Computed values

HSE06 run on InGaTe2 (space group I222) (remark: doubtful: it includes the strain energy of another functional's geometry) finished: mixing energy relative to InTe and GaTe in the I4/mcm structure = 7.126 meV/atom
PBEsol run on Ga1 In3 Te4 (space group No. 97) (remark: doubtful: the cell and its end members may not have kept one structure) finished: mixing energy relative to InTe and GaTe in the I4/mcm structure = 27.69 meV/atom